Computed values

orthorhombic GeSe, H(i)
functional: DD-RSH-CAM
minimum H–Ge interatomic distance in charge state +1: 1.52 Å
minimum H–Ge interatomic distance in charge state -1: 1.75 Å